At the WC level, ZnAg in P4/nmm shows a density of states N(E) averaged over approximately EF ± 0.2 eV of 0.257 states/eV per atom. When In0.5Ga0.5As (alloy, F-43m) is measured, the thermal conductivity is 0.05 W/(cm K) (polycrystal, lattice part, minimum of the alloy series). At the PET-OMat-S (machine-learned potential) level, InGaAs2 in I-42d shows a lattice thermal conductivity at 300 K, averaged over x, y and z of 13.72 W/(m K), a lattice thermal conductivity perpendicular to the c axis at 300 K of 14.28 W/(m K), a lattice thermal conductivity κL along c at 300 K of 12.61 W/(m K) and a Tr(κL)/3 at 300 K with zero isotopic mass variance of 13.78 W/(m K). At the r²SCAN+rVV10 level, OsTlCl6 in R-3m shows a hole effective mass (harmonic mean over directions) of 1.197 mₑ and a highest spin magnetic moment among all atomic sites of 1.724 μB. According to PET-OMat-S (machine-learned potential), BaCd5 in P6/mmm has a ΔHf of -0.24 eV atom⁻¹. At the PET-OMAD-S (machine-learned potential) level, La3Y in Pm-3m shows a ΔHf of 0.06 eV atom⁻¹. According to r²SCAN, CaRuCdH6 in Cm has a density of 5.048 g/cc, an average nearest-neighbour interatomic distance of 1.862 Å, a lattice parameter along the a axis of 8.560 Å, a b of 4.943 Å, a c-axis lattice parameter of 4.943 Å and a conventional unit cell angle β of 125.3 °. According to LDA (VWN), ordered Sr0.5Ca0.5O in R-3m has a hole effective mass (harmonic mean over directions) of 0.806 mₑ. At the MACE-MPA-0 (machine-learned potential) level, SrCaAuSb in F-43m shows a ΔHf of -0.91 eV atom⁻¹.